First-principles data

Crystal; Space group; System; experimental value; Theory; Remark; Result
one Ni atom in Pd(111) (substitutional site, top surface layer); -; -; -; BEEF-vdW on rescaled rev-vdW-DF2 geometries; "the same calculation in rev-vdW-DF2 missed its lab check on pure metals; magnetic, but relaxed without spin; reference state: magnetic, but relaxed without spin"; E_seg (vs. equivalent site 4.5 Å deep, negative when this site is preferred) 0.18 eV
pristine Ru(0001); -; inhibitor layer of hexafluoroacetylacetone (enol) (bound by Hhfac → C5HO2F6* + ½ H2), lateral cell area: 1.57 nm²; -; r²SCAN+rVV10; this method missed its lab check on layers' densities and losses; "reaction energy per added molecule from 0 to 0.6 per nm² -2.53 eV; reaction energy per added molecule from 0.6 to 1.3 per nm² -2.64 eV; reaction energy per added molecule from 1.3 to 1.9 per nm² -2.46 eV; reaction energy per added molecule from 1.9 to 2.5 per nm² -1.28 eV; reaction energy per added molecule from 2.5 to 3.2 per nm² 0.85 eV"
unsupported (100) nanosheet comprising 6 cationic layers of m-ZrO₂ (P21/c); -; 4 H₂O adsorbed on each surface per 28 Å² cell; -; r²SCAN on r²SCAN+rVV10 geometries; not checked against measurements; relative energy (references: bulk monoclinic P21/c and free H₂O, 0 K) -246.7 meV per cation
wurtzite GaN with Y on 8.33% of the cation sites; -; stress-free, one quasi-random Ga44Y4N48 cell, uniform polarization reversal through the layered hexagonal structure; -; HSE06 on r²SCAN+rVV10 geometries; -; computed band-gap energy (at the transition state) 2.57 eV
Si(111) with a single hydrogen atom chemisorbed on each first-layer silicon atom; -; etch step (*Si)3Si(NH2) + HF(g) → (*Si)2SiF(NH2) + *SiH (HF breaking the Si-Si back bond), periodic slab with a lateral area of 1.15 nm²; -; RPBE//r²SCAN+rVV10; r2SCAN+rVV10 missed its lab check on barriers; "E_act (adsorbed reactants → TS) 2.13 eV; transition state energy ETS referenced to the free reactants 1.82 eV; reverse activation barrier 1.69 eV"
an interstitial N2 molecule in amorphous Ga2O3; -; Fermi level at the conduction band minimum, against N2 gas; -; HSE06 (relaxed in HSE06); "a learned potential made the glass; not checked against measurements; without dispersion"; std. dev. of E_form over sites bordering voids at charge 0 0.60 eV
Si₀.₅Ge₀.₅(100) with all dimers as OH–Si–Ge–H, alternating in orientation along the row; -; "surface Ge atom (bonded to H and 2 Ge, and to C of the adsorbate; 1.4 Å below the adsorbate-free surface's top heavy atom) beside reacted acetylacetone (enol) (inserted into a surface Ge-Si bond), 0.82 nm⁻² coverage"; -; HSE06 ΔSCF on r²SCAN+rVV10 geometries; "one random arrangement of the alloy; a 3p hole stands in for the 3d one; other products may be lower"; "Ge 3d5/2 core-level binding energy (CLBE, from the surface's pre-adsorption vacuum level, aligned to one measured peak) 33.75 eV; Ge 3d5/2 binding energy shift relative to the substrate peak 0.33 eV"
low-density non-crystalline InGaZnO₄ (mass density 5.53 g/cm³); -; "O atom (bonded to 3 In and 1 Zn; 3.52 Å from the defect) at an O vacancy (charge +2; the missing O was bonded to 1 Ga and 2 Zn; nearest metals Zn at 2.3 Å, Ga at 2.3 Å, Ga at 3.0 Å, Zn at 3.2 Å and Ga at 3.8 Å)"; -; LAK on r²SCAN geometries; "such values missed their lab check; a learned potential made the glass; includes a lasting rearrangement of the glass"; NQCC C_Q for ¹⁷O -3.27 MHz
adsorbed HI on clean TiN(100); -; non-dissociative adsorption, θ = 0.86 nm⁻²; -; rev-vdW-DF2; "the program warned about an electronic state; at best metastable, as a reacted form is lower in r2SCAN+rVV10"; length of the shortest adsorbate-to-surface I-Ti bond 3.25 Å
gaseous Ta(NMe2)3; -; name: tris(dimethylamido)tantalum; -; binary-encounter-Bethe (BEB) theory on Hartree-Fock orbitals with an ωB97M-V threshold; "not checked against measurements; Hartree-Fock's electronic state may differ from DFT's"; "maximum total EI cross section 29.7 Å²; electron kinetic energy at the ionisation cross-section peak (E_peak) 71 eV"
intermediate in the gas-phase exchange of ligands between AlF₃ and BCl₃ to give AlClF₂ and BCl₂F; -; S = 0, new bonds formed and old bonds not yet broken; -; ωB97X-D3(BJ); -; "aluminum–fluorine distance for the bond that the reaction cleaves 1.83 Å; MBO of the Al–F bond that breaks in the reaction 0.58; boron–chlorine distance for the bond that the reaction cleaves 2.06 Å; MBO of the B–Cl bond that breaks in the reaction 0.68; r(Al–Cl) for the bond made in the reaction 2.21 Å; Al-Cl Mayer bond order (bond formed by the reaction) 0.79"
the reaction CHCHCCCH* → CHCHC* + CHC* on Ni/Si-terminated NiSi(111); -; -; -; RPBE//rev-vdW-DF2; not checked against measurements; ΔE of reaction with adsorbates at infinite separation 0.55 eV
hydroxylated m-HfO₂(1̄11) with 2.3 terminal and 2.3 bridging OH groups per nm²; -; band of the O-H stretch of OH bonded to two Hf (one mode per cell) at the reacting site before the step O-H* + O-HfCl3* → (O)2HfCl2* + HCl (earlier: HfCl4 binds at O-H and loses Cl as HCl), lateral cell size 1.3 nm²; -; PBEsol; such values missed their lab check in r2SCAN+rVV10; harmonic wavenumber 3657 cm-1
amorphous In₂O₃; -; "O atom (bonded to 3 In; 3.46 Å from the defect) at an O vacancy holding two H (charge 0; as two H on metals; the missing O was bonded to 4 In; nearest metals In at 2.0 Å, In at 2.1 Å, In at 2.9 Å, In at 3.2 Å and In at 3.6 Å)"; -; r2SCAN; "not checked against measurements; a learned potential made the glass; the structure isn't a minimum in HSE06; with the core hole its sign may differ"; "initial-state O 1s binding energy relative to the average for oxygen in the defect-free film -0.40 eV; initial-state O 1s core-level binding energy shift relative to the same atom in the defect-free structure -0.47 eV"
Mo(NH)(OH)Cl* dissociation to Mo(NH)Cl* + OH* on β-Mo₂N(001) (Mo/N termination); -; -; -; r²SCAN+rVV10//rev-vdW-DF2; this method puts whole depositions too far uphill; ΔE of reaction with adsorbates at infinite separation 0.30 eV
gas-phase reaction GaEt3(SMe2) → GaEt3 + Me2S; -; -; -; a collision-limit estimate on PBE0-D3(BJ); not checked against measurements; "upper bound on log10(k∞/s⁻¹) at 200 °C 11.8; upper bound on log10(k∞/s⁻¹) at 300 °C 12.9"
gaseous Mo(MeCp)2; -; name: bis(methylcyclopentadienyl)molybdenum; -; r²SCAN-D4//ωB97X-D3(BJ); -; "IE_v 5.79 eV; IE_ad 5.68 eV"
HCHO on Ir(111) precovered with 0.25 ML O in fcc sites, (2×2) cell; -; coverage 0.98 per nm², reacted: split into CHO (on Ir and O) and H (on Ir), 1 C-H bond opened; -; RPBE; "not checked against measurements; other products may be lower"; E_ads for reactive adsorption from the gas phase (negative if exothermic) -1.54 eV
pristine W(110); -; "MoOCl4 adsorbed on a full inhibitor layer of ethanol (bound by EtOH → C2H5O* + ½ H2; 6.7 per nm²), lateral cell area: 1.48 nm²"; -; transition-state theory on rev-vdW-DF2//r²SCAN+rVV10; "not checked against measurements; each molecule is taken to wait as the bound ion; the adsorbed precursor is ionized, so this holds only at about one per cell; with estimated vibrations"; "activation energy for molecular desorption from the Arrhenius equation at 400 °C 1.76 eV; log10 of the rate constant for non-dissociative desorption in s⁻¹ at 250 °C -0.4; log10 of the rate constant for non-dissociative desorption in s⁻¹ at 400 °C 3.4; log10 of the rate constant for non-dissociative desorption in s⁻¹ at 550 °C 5.8"
tetragonal (P42/nmc) HfO₂ doped with Al on 6.25% of the cation sites, with compensating vacancies on 1.56% and uncompensated vacancies on 1.56% of the O sites; -; zero external stress, random alloy modelled by one Hf₃₀Al₂O₆₂ SQS; -; r²SCAN+rVV10; the tetragonal cell is distorted, and is tetragonal only on average; density 10.137 g/cm³
Co; No. 194; -; Co (hcp, P63/mmc): cohesive energy 102 kcal/mol (heat of sublimation); r²SCAN+rVV10; -; cohesive energy of the solid 4.89 eV atom⁻¹
dissociative attachment process e + AlOF₂ → O⁻ + AlF₂ in the gas phase; -; -; -; B2GP-PLYP-D3(BJ)//ωB97X-D3(BJ); not checked against measurements; reaction threshold energy from thermochemistry at 0 K 3.12 eV
fragmentation of adsorbed Ni(CO)₂ into Ni(CO) and CO adspecies on Si-terminated NiSi₂(111); -; -; -; optB88-vdW//rev-vdW-DF2; this method puts whole depositions too far uphill; ΔE of reaction with adsorbates at infinite separation 0.51 eV
(100) face of β-ZrF₄; -; "top Zr atom (originally bonded to 6 F) carrying 1 dmae (the surface has 1 F fewer; dmae = 2-dimethylaminoethoxide), lateral cell area of 1.54 nm²"; -; r²SCAN+rVV10; -; "q_Bader(Zr) 2.78 e; summed ligand Bader charge -0.38 e; Δz(Zr), outward positive 0.07 Å; shortest Zr–surface bond length 2.07 Å; CN of Zr to the surface (remaining bonds, excluding ligands) 5"
Al-to-Ta transfer of CH₃CH(CH₂)CH₃ on Al-terminated Al₃Ta(110) (Al(CH₃CH(CH₂)CH₃)3I* + TaI₄* → Al(CH₃CH(CH₂)CH₃)2I* + Ta(CH₃CH(CH₂)CH₃)I4*); -; -; -; rev-vdW-DF2; "a lower path, on which other bonds change too, may exist; further bonds break past the saddle"; "Al-C separation at the saddle point for the dissociating bond 2.27 Å; forming C-Ta bond distance at the TS 2.51 Å; magnitude of the TS imaginary frequency with the slab atoms held fixed 324 cm-1; net adsorbate charge at the transition state from Bader analysis -2.08 e; ZPE difference between transition state and initial state 0.01 eV"
isolated neutral K–Pb diatomic system; -; lowest-energy state found, zero impact parameter, as a function of c.m. collision energy; -; scalar-relativistic r²SCAN; not checked against measurements; "r_min(E = 300 eV) 0.890 Å; r_min(E = 1000 eV) 0.641 Å; r_min(E = 3000 eV) 0.4487 Å"
NiAl; No. 221; Co at the Ni position (Co_Ni); -; r2SCAN; "not checked against measurements; it's magnetic in only some functionals"; "E_f − E_f,min for Co sites, Ni-rich limit bounded by zero native defect formation energy 0.00 eV; E_f − E_f,min for Co sites, Al-rich limit bounded by zero native defect formation energy 0.00 eV; relative formation energy of Co (most stable site = 0) at chemical potentials midway between the two limits 0.00 eV"
aqueous-phase deprotonation step [CoCl₃(H₂O)₃] → [CoCl₃(OH)(H₂O)₂]⁻ + H⁺; -; -; -; LC-ωPBE-D3(BJ)/SMD//B3LYP-D4 with no outer waters and a literature proton hydration energy; "the same calculation in ωB97M-V/SMD missed its lab check; the method's mean absolute error on like measurements is 4.1 log units; a closed shell was kept, though an open one is lower"; negative base-10 logarithm of the acid dissociation constant at 25 °C 8.6
lanthanum and niobium co-doped tetragonal-phase HfO₂ (P42/nmc), at 6.25% and 6.25% of cation sites, respectively; -; Hf₂₈La₂Nb₂O₆₄ SQS supercell, one configuration, matched to the polar phase's (001) plane at -2% biaxial strain, own lowest-energy orientation; -; HSE06 on r²SCAN+rVV10 geometries; "not checked against measurements; the tetragonal cell is distorted, and is tetragonal only on average"; computed band-gap energy (counting any defect levels) 4.88 eV
gas-phase dissociative electron attachment e⁻ + Zr(MeCp)Me → Zr(MeCp)⁻ + CH3; -; -; -; B2GP-PLYP-D3(BJ)//ωB97X-D3(BJ); not checked against measurements; reaction threshold energy from thermochemistry at 0 K 2.51 eV
pristine Cu(110); -; reaction aniline → C6H6N* + H* (by C-H scission), lateral cell area: 1.08 nm²; -; optB88-vdW//r²SCAN+rVV10; r2SCAN+rVV10 missed its lab check on barriers; "surface reaction barrier starting from the adsorbed state 1.35 eV; ΔETS (vs. separated reactants) 0.12 eV"
the aqueous equilibrium [Zn(C6H6O7)(H2O)3] ⇌ [Zn(C6H5O7)(H2O)3]⁻ + H⁺; -; ligand, in any protonation state: citrate; -; ωB97M-V/C-PCM//B3LYP-D4 with no outer waters and a literature proton hydration energy; the same calculation in ωB97M-V/SMD missed its lab check; negative base-10 logarithm of the acid dissociation constant at 25 °C 2.8